DFT results

- AlGa2BN4 (#111): mBJ electron effective mass m* 0.32 m_e
- LaYAg2Te4 (P21): r²SCAN+D3(BJ) electron effective mass m* 0.68 m_e
- AlCsTe2 (#15): r2SCAN electron effective mass m* 0.70 m_e
- Tl2HfBr2I4 (C2/m): PBEsol electron effective mass m* 0.95 m_e
- AlFeLa2O6 (#87): PBEsol (remark: not the ground state; doubtful) electron effective mass m* 1.92 m_e
- H2As2ZrO6 (#164): r²SCAN+D3(BJ) (remark: doubtful) electron effective mass m* 0.78 m_e
- Ba3Se2Te (P-3m1): r2SCAN electron effective mass m* 0.41 m_e
- YSbO3 (#160): HLE17 electron effective mass m* 0.90 m_e